Within r²SCAN, V solute atom in the [001]-tilt Σ5 (210) symmetric grain boundary of bcc Mo (ground-state solute position, one solute per 0.89 nm² of boundary) is found to have a shortest V-Mo distance from the solute of 2.45 Å, a Bader charge of the V solute of 0.58 e, a Hirshfeld magnetic moment of the V solute of 0.00 μB and a Voronoi volume of the V solute of 15.0 Å³.